Simulation summary

## K3Li2PbF9 (P-3m1)
r2SCAN+SOC results
SOC-induced valence-band spin splitting: 0.00 meV
spin-splitting parameter α of the valence band: 0.00 eV Å
conduction-band spin splitting: 0.00 meV
coefficient α of the linear-in-k spin splitting in the conduction band: 0.00 eV Å

## MgScO(BO3) (Pmc21, #26)
r2SCAN+SOC results
SOC-induced valence-band spin splitting: 2 meV
conduction-band spin splitting: 0.00 meV

## Nb2CoIrGe2 (Pm, #6)
r2SCAN+SOC results
SOC-induced valence-band spin splitting: 0.00 meV
spin-splitting parameter α of the valence band: 0.08 eV Å
conduction-band spin splitting: 0.00 meV

## Tl2RaS2 (R-3m)
r2SCAN+SOC results
SOC-induced valence-band spin splitting: 0.00 meV
spin-splitting parameter α of the valence band: 0.00 eV Å
conduction-band spin splitting: 0.00 meV
coefficient α of the linear-in-k spin splitting in the conduction band: 0.00 eV Å

## Rb2MgCdF6 (Fm-3m, #225)
r2SCAN+SOC results
SOC-induced valence-band spin splitting: 0.00 meV
spin-splitting parameter α of the valence band: 0.00 eV Å
conduction-band spin splitting: 0.00 meV
coefficient α of the linear-in-k spin splitting in the conduction band: 0.00 eV Å

## SrPdCl6 (R-3m)
r2SCAN+SOC results
SOC-induced valence-band spin splitting: 0.00 meV
spin-splitting parameter α of the valence band: 0.00 eV Å
conduction-band spin splitting: 0.00 meV
coefficient α of the linear-in-k spin splitting in the conduction band: 0.00 eV Å

## C18H21O6P (P1, #1)
r2SCAN+SOC results
SOC-induced valence-band spin splitting: 0.00 meV
conduction-band spin splitting: 0.00 meV

## H2SO5 (Pbca, #61)
r2SCAN+SOC results
SOC-induced valence-band spin splitting: 0.00 meV
spin-splitting parameter α of the valence band: 0.00 eV Å
conduction-band spin splitting: 0.00 meV
coefficient α of the linear-in-k spin splitting in the conduction band: 0.00 eV Å